Simulation summary

At the r2SCAN+rVV10 level, the reaction N-H* + MoCl5 → N-MoCl4* + HCl at a full inhibitor layer of benzenethiol (bound by PhSH + NH2* → C6H5S* + NH3; 3.4 per nm²) on amorphous Si3N4, surface groups: 4.3 NH2/nm² + 4.3 NH/nm² (1.16 nm² supercell) (remark: one patch of a glass that a learned potential made; the slab has a lower form) shows a Bader partial charge on the reacting N atom in the transition-state structure of -1.63 e, a Bader partial charge on the reacting H atom in the transition-state structure of 0.41 e, a Bader partial charge on the reacting Mo atom in the transition-state structure of 2.04 e and a Bader partial charge on the reacting Cl atom in the transition-state structure of -0.54 e.